Simulation summary

| compound | case | method | remark | result |
|---|---|---|---|---|
| gaseous Ta(NtBu)(OH) | name: (tert-butylimido)(hydroxo)tantalum | ωB97M-V//ωB97X-D3(BJ) | spin-contaminated | ΔE$_{relax}$ (cation, neutral geometry → cation geometry) -0.13 eV; E(anion, optimized) − E(anion, neutral geometry) -0.30 eV |
| gaseous Ti(NMe2)2 | name: bis(dimethylamido)titanium | ωB97M-V//ωB97X-D3(BJ) | - | ΔE$_{relax}$ (cation, neutral geometry → cation geometry) -0.13 eV |
| gaseous ZnEtI | name: ethyliodozinc | ωB97M-V//ωB97X-D3(BJ) | - | ΔE$_{relax}$ (cation, neutral geometry → cation geometry) -0.39 eV |
| gaseous SnH2(py) | name: dihydrido(pyridine)tin | ωB97M-V//ωB97X-D3(BJ) | - | ΔE$_{relax}$ (cation, neutral geometry → cation geometry) -0.59 eV; E(anion, optimized) − E(anion, neutral geometry) -0.27 eV |
| gaseous BCl3(py) | name: trichloro(pyridine)boron | ωB97M-V//ωB97X-D3(BJ) | - | ΔE$_{relax}$ (cation, neutral geometry → cation geometry) -0.58 eV; E(anion, optimized) − E(anion, neutral geometry) -0.33 eV |
| gaseous Ir(CO)4 | name: tetracarbonyliridium | ωB97M-V//ωB97X-D3(BJ) | - | ΔE$_{relax}$ (cation, neutral geometry → cation geometry) -0.60 eV; E(anion, optimized) − E(anion, neutral geometry) -0.82 eV |
| gaseous GeCl(NMe2) | name: chloro(dimethylamido)germanium | ωB97M-V//ωB97X-D3(BJ) | - | ΔE$_{relax}$ (cation, neutral geometry → cation geometry) -0.55 eV; E(anion, optimized) − E(anion, neutral geometry) -0.38 eV |
| gaseous AlCl(AsH3) | name: (arsine)chloroaluminium | ωB97M-V//ωB97X-D3(BJ) | - | ΔE$_{relax}$ (cation, neutral geometry → cation geometry) -0.77 eV |
| gaseous SnBrI2 | name: bromodiiodotin | ωB97M-V//ωB97X-D3(BJ) | - | ΔE$_{relax}$ (cation, neutral geometry → cation geometry) -0.76 eV; E(anion, optimized) − E(anion, neutral geometry) -0.74 eV |
| gaseous HfF4(py) | name: tetrafluoro(pyridine)hafnium | ωB97M-V//ωB97X-D3(BJ) | - | cation ΔE$_{relax}$ (neutral geometry → loosely bound fragments) -0.50 eV; E(anion, optimized) − E(anion, neutral geometry) -0.54 eV |
| gaseous Sn(OtBu)2 | name: bis(tert-butoxo)tin | ωB97M-V//ωB97X-D3(BJ) | - | ΔE$_{relax}$ (cation, neutral geometry → cation geometry) -0.37 eV; E(anion, optimized) − E(anion, neutral geometry) -0.26 eV |
| gaseous Se(iPr) | name: isopropylselenium | ωB97M-V//ωB97X-D3(BJ) | - | ΔE$_{relax}$ (cation, neutral geometry → cation geometry) -0.04 eV; E(anion, optimized) − E(anion, neutral geometry) -0.05 eV |